Calculated properties

Q: What does PBEsol on r²SCAN+rVV10 geometries give for an unsupported (001) nanosheet comprising 6 cationic layers of orthorhombic Pca21-ZrO₂ (polar axis [001], 1 HCl added to each side of the 27 Å² surface cell, positive and negative refer to the as-cut polarization) (remark: not checked against measurements; the film left that phase as it relaxed, and what it became depends on the search; rough, as the bare film leaves this phase)?
A: The energy change from the bare film (per HCl taken up, negative if favorable) is -1.641 eV.

Task: estimate the LDA on r²SCAN+rVV10 geometries result for an unsupported (001) nanosheet comprising 12 cationic layers of orthorhombic Pca21-Hf₀.₅Zr₀.₅O₂ ([001] polar axis, Hf and Zr on alternating atomic planes, coverage per 26 Å² of 1 OH⁻ (positive face) and 1 H⁺ (negative face)) (remark: not checked against measurements; rough, as the bare film leaves this phase).
Answer: energy change from the bare film (per pair of charges put on the faces, taking up H2O, negative if favorable) -2.535 eV

Task: estimate the r²SCAN on r²SCAN+rVV10 geometries result for an unsupported (011) nanosheet comprising 8 cationic layers of orthorhombic Pca21-HfO₂ (bulk P ∥ c, 1×2 cell, 3 × [F⁻(ads) on the +P face, substitutional F_O on the −P face] per 74 Å² cell) (remark: not checked against measurements; includes the effect of the field from its faces' net charge; it may have no barrier to the lower form; rough, as the bare film leaves this phase; only metastable).
Answer: energy change from the bare film (per pair of charges put on the faces, taking up HF and giving off H2O, negative if favorable) -2.199 eV